DFT results

PbSi$_{3}$C$_{3}$Sn (Pm) by HSE06 -> DOS within ~0.2 eV of E$_{F}$ 0.230 states/eV per atom
YScPd$_{2}$ (Fm-3m) by r²SCAN -> DOS within ~0.2 eV of E$_{F}$ 0.602 states/eV per atom, mean carrier speed at the Fermi energy 6.642 10⁵ m/s, Drude plasma energy ħω_p averaged over directions 6.554 eV, directionally averaged resistivity–mean free path product 8.488 10⁻¹⁶ Ω m²
Mg$_{5}$ZnSe (P4/mmm) by HSEsol -> DOS within ~0.2 eV of E$_{F}$ 0.351 states/eV per atom
Sc$_{3}$PdGa$_{2}$ (P4/mmm) by MS2 -> DOS within ~0.2 eV of E$_{F}$ 0.416 states/eV per atom
WTiGe2 (P-6m2) by optB88-vdW -> DOS within ~0.2 eV of E$_{F}$ 0.576 states/eV per atom, mean carrier speed at the Fermi energy 3.905 10⁵ m/s
RhZnCu$_{4}$ (F-43m) by MS-B86bl -> DOS within ~0.2 eV of E$_{F}$ 0.454 states/eV per atom
ZrCr$_{2}$ (Fd-3m), in the unit cell of TaCr$_{2}$ by r²SCAN -> DOS within ~0.2 eV of E$_{F}$ 0.598 states/eV per atom, maximum local spin moment 0.000 μ_B
MgZr$_{3}$N (Pmmm) by optB88-vdW -> DOS within ~0.2 eV of E$_{F}$ 0.584 states/eV per atom